Task: estimate the PBEsol on rescaled r2SCAN geometries result for a freestanding (100) thin film (t = 1.02 nm) of ruthenium monosilicide (RuSi) [Pm-3m, #221] (7-atomic-layer slab with two Si-terminated surfaces) (remark: this method missed its lab check on elements' work functions).
Answer: WF 5.18 eV

Task: estimate the LAK on r2SCAN geometries result for an O atom (bonded to 3 Ga at 1.84 to 1.95 Å) in amorphous Ga-Zn oxide (Ga:Zn = 5:1) (defect-free, quenched sample 2) (remark: such values missed their lab check; a learned potential made the glass).
Answer: ¹⁷O quadrupole coupling constant (C_Q) 3.87 MHz

Task: estimate the scalar-relativistic LDA result for a pair of neutral Ni and Mo atoms in vacuum (lowest-energy state found, with respect to the isolated atoms) (remark: not checked against measurements).
Answer: E<sub>int</sub> at R = 1.2 Å 35.85 eV, E<sub>int</sub> at R = 1.3 Å 19.96 eV, E<sub>int</sub> at R = 1.4 Å 10.29 eV, E<sub>int</sub> at R = 1.5 Å 4.439 eV, E<sub>int</sub> at R = 1.6 Å 0.927 eV and E<sub>int</sub> at R = 1.8 Å -2.322 eV

Q: What does HISS give for Sn on Si's site next to interstitial Si in diamond cubic Si [Fd-3m] (net spin 0 μB at charge +2 and 1 μB at charge +1) (remark: one charge is never the lowest (negative U); such values missed their lab check)?
A: The energy released on relaxing charge state +2 from the equilibrium geometry of charge state +1 to its own is 0.36 eV, the Huang–Rhys factor in charge state +2, starting from the geometry of charge state +1 is 18, the effective phonon energy ħΩ in charge state +2, along the +2/+1 configuration coordinate is 20 meV, the energy released on relaxing charge state +1 from the equilibrium geometry of charge state +2 to its own is 0.19 eV, the Huang–Rhys factor in charge state +1, starting from the geometry of charge state +2 is 9.5 and the effective phonon energy ħΩ in charge state +1, along the +2/+1 configuration coordinate is 20 meV.

Q: What does HSE06 give for interstitial Zn in beta-Ga2O3 [C2/m] (in the lowest form on its migration path) (remark: a rival form or path lies close; not checked against measurements)?
A: The lowest principal value of the force dipole tensor at defect charge q = +2, Fermi level at the top of the valence band (positive when it dilates the crystal) is 10.4 eV, the middle principal elastic dipole moment at charge +2, Fermi level at VBM (sign convention: positive expands the crystal) is 17.3 eV and the P<sub>max</sub>(q = +2, E<sub>F</sub> = E<sub>VBM</sub>), largest eigenvalue of the elastic dipole tensor (positive = expansion) is 22.7 eV.

Task: estimate the scalar-relativistic Hartree-Fock result for a pair of neutral Na and K atoms in vacuum (collision treated classically, repulsive wall only, lowest state found, as a function of relative translational energy) (remark: not checked against measurements).
Answer: diffusion cross section at 100 eV 2.99 Å², diffusion cross section at 300 eV 1.50 Å², diffusion cross section at 1000 eV 0.686 Å² and diffusion cross section at 3000 eV 0.278 Å²

Task: estimate the r2SCAN with HSE06 band edges result for a Cl interstitial (Cl<sub>i</sub>) in Al7 B1 N8 [Cm, #8] (alloy with an ordered atomic arrangement) (remark: a lower state may be missing; the host's gap may be too narrow; the guest may have taken a host atom's site).
Answer: ε(2+/+) − E<sub>v</sub> 1.35 eV, E<sub>c</sub> − ε(2+/+) 3.73 eV, ε(+/−) − E<sub>v</sub> 2.94 eV and E<sub>c</sub> − ε(+/−) 2.15 eV

Q: What does RPBE at r2SCAN's lattice give for the H–C complex (H<sub>i</sub>–C<sub>i</sub>) in cubic diamond (carbon) (charge +1, Cs symmetry, local vibrational mode: the highest of 6 found about its light atoms, mainly a stretch of C-H)?
A: The ω<sub>harm</sub> is 3712 1/cm.

Q: What does LAK give for Au2 In1 Lu2 [P4/mbm, #127] (crystal structure from r2SCAN)?
A: The ⟨v<sub>F</sub>⟩ is 6.41 ×10⁵ m/s.

Task: estimate the r2SCAN ΔSCF result for a C-on-N substitution (CN) in disilicon dinitride oxide (Si<sub>2</sub>N<sub>2</sub>O) [Cmc2<sub>1</sub>, #36] (charge +1, atom: N with 3 Si at 1.72 to 1.76 Å, 2.8 Å from the defect) (remark: such values missed their lab check).
Answer: initial-state N 1s binding-energy shift with respect to the pristine crystal 1.19 eV

Task: estimate the rev-vdW-DF2 result for SiI<sub>2</sub>CH<sub>2</sub>CHCH<sub>2</sub>(ads) on NiSi<sub>2</sub>(111) with Si termination (remark: this method missed its lab check).
Answer: formation energy ΔE<sub>f</sub> with respect to gaseous CH<sub>4</sub>, SiH<sub>4</sub>, HI and H<sub>2</sub> -0.29 eV

Q: What does CCSD(T)//ωB97X-D3(BJ) give for the gas-phase dissociative electron attachment e⁻ + PH2Me → PH2 + CH3⁻ (remark: not checked against measurements)?
A: The thermodynamic threshold energy at 0 K is 2.92 eV.